Q: What does r²SCAN+rVV10 shifted to the HSE06 gap give for monoclinic Tl<sub>3</sub>Y<sub>2</sub>NpTe<sub>6</sub> in C2/m?
A: The refractive index at 589 nm (nearly perpendicular to the ab plane) is 3.33, the refractive index at 589 nm (along b) is 3.91 and the refractive index at 589 nm (at 4° from a) is 3.95.

Task: estimate the r²SCAN+rVV10 shifted to the HSE06 gap result for triclinic C<sub>14</sub>H<sub>6</sub>Br<sub>2</sub>O<sub>2</sub> in P-1.
Answer: refractive index at 589 nm (nearly perpendicular to the bc plane) 1.72, refractive index at 589 nm (at 3° from b) 2.27 and refractive index at 589 nm (at 20° from c) 2.63

Q: What does r²SCAN shifted to the HSE06 gap give for monoclinic AgCO<sub>3</sub> in C2/c?
A: The refractive index at 589 nm (at 48° from a) is 2.92, the refractive index at 589 nm (at 14° from c) is 2.48 and the refractive index at 589 nm (along b) is 5.85.

Q: What does r²SCAN+rVV10 shifted to the HSE06 gap give for Ni(ClO4)2 in R-3?
A: The refractive index at 589 nm (across c) is 1.66 and the refractive index at 589 nm (along c) is 1.68.

Task: estimate the r²SCAN shifted to the HSE06 gap result for Pr2Be2GeO7 in P-421m.
Answer: refractive index at 589 nm (across c) 1.89 and refractive index at 589 nm (along c) 1.86

Q: What does r²SCAN+rVV10 shifted to the HSE06 gap give for rhombohedral TlPuTe<sub>2</sub> in R-3m?
A: The refractive index at 589 nm (across c) is 3.54 and the refractive index at 589 nm (along c) is 3.07.

Q: What does r²SCAN shifted to the HSE06 gap give for rhombohedral Na<sub>3</sub>Ho<sub>3</sub>TeS<sub>8</sub> in R-3m?
A: The refractive index at 589 nm (across c) is 2.95 and the refractive index at 589 nm (along c) is 2.52.

Task: estimate the r²SCAN shifted to the HSE06 gap result for trigonal AcAuAsH in P3m1.
Answer: refractive index at 589 nm (across c) 3.84 and refractive index at 589 nm (along c) 3.74